DFT results

Calculations on the TiSnS3Se(1 1 0) surface (Imm2, No. 44) (15.1 Å slab) with DFT-PBEsol yield a surface energy per unit area of 0.33 J m-2. With MACE-MPA-0 (machine-learned potential), we obtain for the SnGeSiO6(11-20) surface (P312, No. 149) (7.2 Å slab) a surface energy per unit area of 1.19 J m-2. With hybrid DFT (HSE06), we obtain for the (010) surface of ZrTiPt2Si2 (Pmc21) (7.4 Å film) (remark: doubtful: it includes the strain energy of another functional's geometry) a surface energy per unit area of 2.50 J m-2. With BLYP, we obtain for the MgMnAu2(1 1 0) surface (P4/mmm, No. 123) (4.5 Å slab) (remark: doubtful: it includes the strain energy of another functional's geometry) a surface energy per unit area of 0.77 J m-2.